We ran DFT (LDA) on In2S3 (R-3m) (+1.5% biaxial strain in the (0001) plane, other dimensions held) and found that its energy relative to the unstrained cell is 5.082 meV/atom and its mean in-plane stress, positive in tension is 2.472 GPa.
When a sheet of GeS2 (+3% uniaxial strain in its plane, at right angles to a shortest lattice vector, other dimensions held) is calculated with DFT-PBEsol, the energy relative to the unstrained cell is 7.685 meV/atom and the uniaxial stress, positive in tension is 2.199 N/m.
We ran DFT-PBEsol on Sn2GeSiO8 (Cmmm) (+2.4% uniaxial strain along [001], other dimensions held) and found that its energy relative to the unstrained cell is 7.917 meV/atom and its uniaxial stress, positive in tension is 10.33 GPa.
We ran PET-OMat-S (machine-learned potential) on ScTaO4 (I-4m2) (+1.5% uniaxial strain along [100]) and found that its energy relative to the unstrained cell is 2.647 meV/atom and its uniaxial stress, positive in tension is 4.242 GPa.
We ran SevenNet-0 (machine-learned potential) on ordered Hf0.25Ti0.75N (C2/m) (+2.4% biaxial strain in the (100) plane, other dimensions held) and found that its energy relative to the unstrained cell is 22.27 meV/atom and its mean in-plane stress, positive in tension is 14.10 GPa.
We ran hybrid DFT (HSE06) on Ba2TiSnO6 (P4/mmm) (-0.8% biaxial strain in the (100) plane) (remark: doubtful: it includes the strain energy of another functional's geometry) and found that its energy relative to the unstrained cell is -3.400 meV/atom.
We ran MACE-MPA-0 (machine-learned potential) on NiAg11Sn3Sb (Pm) (-1% biaxial strain in the (100) plane) and found that its energy relative to the unstrained cell is 0.828 meV/atom and its mean in-plane stress, positive in tension is -0.704 GPa.
When La2Co3 (Cmce) (+3% uniaxial strain along [100], other dimensions held) is calculated with MACE-MPA-0 (machine-learned potential), the energy relative to the unstrained cell is 5.077 meV/atom and the uniaxial stress, positive in tension is 2.703 GPa.
When ilmenite-type LiNbO3 (+2.4% biaxial strain in the (0001) plane) is calculated with PET-OMat-S (machine-learned potential), the energy relative to the unstrained cell is 11.42 meV/atom and the mean in-plane stress, positive in tension is 6.372 GPa.
When Ni2Cu5 (R-3m) (-2.4% biaxial strain in the (0001) plane) is calculated with SevenNet-0 (machine-learned potential), the energy relative to the unstrained cell is 11.61 meV/atom and the mean in-plane stress, positive in tension is -7.464 GPa.
We ran DFT (r2SCAN) on perovskite BaZrS3 (+3% biaxial strain in the (100) plane, other dimensions held) and found that its energy relative to the unstrained cell is 17.55 meV/atom and its mean in-plane stress, positive in tension is 3.534 GPa.
When Mn3FeSi4 (R3) (+4.5% shear strain between [1-100] and [11-20]) is calculated with PET-OMat-S (machine-learned potential), the energy relative to the unstrained cell is 9.410 meV/atom and the shear stress is 5.922 GPa.
When berlinite AlPO4 (P3121) (+1.2% shear strain between [1-100] and [11-20]) is calculated with PET-OMAD-S (machine-learned potential), the energy relative to the unstrained cell is 0.134 meV/atom and the shear stress is 0.292 GPa.
When a two-dimensional (2D) nanosheet of WSSe (+2% uniaxial strain along a shortest lattice vector) is calculated with Stillinger-Weber (force field), the energy relative to the unstrained cell is 4.413 meV/atom and the uniaxial stress, positive in tension is 2.347 N/m.
When cubic K2SiF6 (Fm-3m) (-1.6% uniaxial strain along [001]) is calculated with PET-OMat-S (machine-learned potential), the energy relative to the unstrained cell is 0.266 meV/atom and the uniaxial stress, positive in tension is -0.338 GPa.
When 2H-WSe2 (P63/mmc) (+2.4% biaxial strain in the (0001) plane, other dimensions held) is calculated with GFN1-xTB (tight binding), the energy relative to the unstrained cell is 13.37 meV/atom and the mean in-plane stress, positive in tension is 4.500 GPa.
We ran PET-OMAD-S (machine-learned potential) on CdZn7S6Te2 (P3m1) (+0.5% biaxial strain in the (11-20) plane) and found that its energy relative to the unstrained cell is 0.394 meV/atom and its mean in-plane stress, positive in tension is 0.565 GPa.
We ran SevenNet-l3i5 (machine-learned potential) on delafossite CuInO2 (R-3m) (+1.6% biaxial strain in the (11-20) plane, other dimensions held) and found that its energy relative to the unstrained cell is 7.127 meV/atom and its mean in-plane stress, positive in tension is 4.825 GPa.
When InGa2ScN4 (P-42m) (-2% uniaxial strain along [100]) is calculated with DFT-PBEsol, the energy relative to the unstrained cell is 1.552 meV/atom and the uniaxial stress, positive in tension is -1.781 GPa.
When TlIn2P3 (P3m1) (+4.5% uniaxial strain along [1-100]) is calculated with SevenNet-l3i5 (machine-learned potential), the energy relative to the unstrained cell is 12.80 meV/atom and the uniaxial stress, positive in tension is 3.378 GPa.
When ordered CdS0.5Se0.5 (P-4m2) (-1% uniaxial strain along [100]) is calculated with Stillinger-Weber (force field), the energy relative to the unstrained cell is 0.766 meV/atom and the uniaxial stress, positive in tension is -0.938 GPa.
When trigonal Mg3Sb2 (-1.5% biaxial strain in the (0001) plane) is calculated with DFT-PBEsol, the energy relative to the unstrained cell is 3.838 meV/atom and the mean in-plane stress, positive in tension is -1.634 GPa.
We ran PET-MAD-S 1.6 (machine-learned potential) on ordered Mg0.25Zn0.75O (P3m1) (-1% biaxial strain in the (0001) plane) and found that its energy relative to the unstrained cell is 1.645 meV/atom and its mean in-plane stress, positive in tension is -2.254 GPa.
When BaCaTi2O6 (Amm2) (+1% biaxial strain in the (001) plane) is calculated with rigid-ion Morse (force field) (remark: doubtful), the energy relative to the unstrained cell is 2.605 meV/atom and the mean in-plane stress, positive in tension is 3.389 GPa.
We ran PET-OMAD-S+D3(BJ) (machine-learned potential) on Ca3Zn6As3BiP2 (P31m) (-0.8% uniaxial strain along [11-20]) and found that its energy relative to the unstrained cell is 0.419 meV/atom and its uniaxial stress, positive in tension is -0.850 GPa.
When Mn2SeSO8 (Amm2) (+1% biaxial strain in the (001) plane) is calculated with CHGNet 0.3.0 (machine-learned potential), the energy relative to the unstrained cell is 0.692 meV/atom and the mean in-plane stress, positive in tension is 0.827 GPa.
When MnFe2Ni2 (I4mm) (+2% uniaxial strain along [001], other dimensions held) is calculated with SevenNet-l3i5 (machine-learned potential), the energy relative to the unstrained cell is 5.331 meV/atom and the uniaxial stress, positive in tension is 8.598 GPa.
When NaNbO3 (Amm2) (-3% uniaxial strain along [010]) is calculated with DFT-PBEsol, the energy relative to the unstrained cell is 7.071 meV/atom and the uniaxial stress, positive in tension is -6.144 GPa.
When Si7C (P3m1) (-1.6% uniaxial strain along [11-20]) is calculated with PET-MAD-S 1.6 (machine-learned potential), the energy relative to the unstrained cell is 2.110 meV/atom and the uniaxial stress, positive in tension is -2.408 GPa.
We ran GFN1-xTB (tight binding) on CuPt-ordered Ga0.5Al0.5As (-4.5% uniaxial strain along [0001]) and found that its energy relative to the unstrained cell is 13.89 meV/atom and its uniaxial stress, positive in tension is -4.283 GPa.
When Ti2VC3 (Immm) (-1% biaxial strain in the (100) plane) is calculated with PET-OMAD-S (machine-learned potential), the energy relative to the unstrained cell is 2.977 meV/atom and the mean in-plane stress, positive in tension is -5.039 GPa.
When Sr2TiMoO6 (I4/m) (-1% biaxial strain in the (110) plane) is calculated with MACE-MPA-0 (machine-learned potential), the energy relative to the unstrained cell is 1.746 meV/atom and the mean in-plane stress, positive in tension is -2.370 GPa.